DFT results

According to PBE+D3(BJ), a two-dimensional (2D) nanosheet of ScBi2SbTe6 (space group #8) (1 layer) has a m_h* (harmonic average over directions) of 0.852 m0. At the LDA level, Cd2Zn2SeTe3 (space group #25) shows a m_h* (harmonic average over directions) of 0.091 m0. According to PBE+D3(BJ), a two-dimensional (2D) nanosheet of WMoS2Se2 (space group #6) (1 layer) has a m_h* (harmonic average over directions) of 0.528 m0. At the LDA level, BaSrZrSnO6 (space group #82) (remark: doubtful) shows a m_h* (harmonic average over directions) of 1.859 m0. At the PBEsol level, CaCdF4 (space group #12) (remark: doubtful) shows a m_h* (harmonic average over directions) of 4.125 m0. At the PBEsol level, AlInGaAs3 (space group #1) shows a m_h* (harmonic average over directions) of 0.103 m0 and a formation energy referenced to the Cc phases of In2GaAs3 and Al2GaAs3 of 2.197 meV/atom. At the LDA level, a two-dimensional (2D) nanosheet of SnGeO2 (remark: doubtful: it relaxed to a cell whose proportions differ from the given one's by over 8%) shows a m_h* (harmonic average over directions) of 1.264 m0. According to PBE, ScYAlN3 (space group #9) (remark: doubtful) has a m_h* (harmonic average over directions) of 1.423 m0. According to LDA, Al5GaN6 (space group #157) has a m_h* (harmonic average over directions) of 0.617 m0. At the LDA level, Ga2Al2SbAs3 (space group #6) shows a m_h* (harmonic average over directions) of 0.117 m0 and a formation energy referenced to the R3m phases of GaAlSb2 and GaAlAs2 of 15.66 meV/atom. At the LDA level, InGaSe2 (space group #164) shows a m_h* (harmonic average over directions) of 0.116 m0. According to TASK, Cd4ZnS3Se2 (space group #8) has a m_h* (harmonic average over directions) of 0.474 m0. According to LDA, CdZnSiO4 (space group #24) (remark: doubtful) has a m_h* (harmonic average over directions) of 4.855 m0. According to r2SCAN, Hf4Sn2SiGeO16 (space group #115) has a m_h* (harmonic average over directions) of 1.515 m0. At the r²SCAN+rVV10 level, TiSn2S3Se3 (space group R3) (remark: doubtful: the gap is so narrow that the bands may be inverted) shows a m_h* (harmonic average over directions) of 0.455 m0. At the PBE level, MoW2O9 (space group #65) (remark: doubtful: the gap is so narrow that the bands may be inverted) shows a m_h* (harmonic average over directions) of 1.937 m0.